First-principles data

- SnSi4C5 in Imm2: GFN1-xTB (tight binding) (remark: doubtful) electron band mass 0.43 m_e
- Ag2BaSiSe3S in Cm: PBEsol electron band mass 0.16 m_e
- AlInBeSe4 in I-4: r2SCAN electron band mass 0.23 m_e
- CsKLuInCl6 in R3: r2SCAN+D3(BJ) electron band mass 0.96 m_e
- AgCuBeGeSe4 in I-4: HSE06 electron band mass 0.14 m_e
- GaLaSe2 in R-3m: r2SCAN electron band mass 0.72 m_e
- CdPb5Se3Te3 in P3m1: LDA electron band mass 0.15 m_e
- Al2AsSb in Pmm2: TASK electron band mass 0.30 m_e
- Al3In3P2As4 in P3m1: PBEsol electron band mass 0.06 m_e
- BaSr2SiO5 in Fmmm: optB88-vdW (remark: doubtful) electron band mass 0.43 m_e
- PtScLiSi in F-43m: PBEsol (remark: doubtful) electron band mass 0.90 m_e
- SnZn2SiSb2P2 in P1: LDA electron band mass 0.30 m_e
- LiCaBO3 in P-1: PBEsol electron band mass 0.56 m_e
- AlGa3AsSbP2 in Pmm2: AM05 (remark: doubtful) electron band mass 0.11 m_e
- CdZn2Se2Te in Cmc2_1: r2SCAN electron band mass 0.11 m_e
- ZrLi2Cl6 in R-3: r2SCAN+D3(BJ) (remark: doubtful) electron band mass 3.25 m_e
- Pb4MgS3Se2 in I4mm: PBEsol electron band mass 0.25 m_e
- RbCsH2S2 in Pm: HSE06 electron band mass 0.39 m_e
- AlAuSe2O8 in C2/m: rMS-RPBEl electron band mass 0.67 m_e
- half-Heusler CoTiAs in F-43m: TASK electron band mass 2.56 m_e
- ZnHg2Be3Te6 in P3m1: rev-vdW-DF2+U (remark: doubtful: the gap is so narrow that the bands may be inverted) electron band mass 0.06 m_e
- PbSr2S3 in P-3m1: r2SCAN electron band mass 0.35 m_e
- CdMgSi2As4 in I-4: rev-vdW-DF2 electron band mass 0.10 m_e
- GaSb4As5 in Cm: LDA electron band mass 0.39 m_e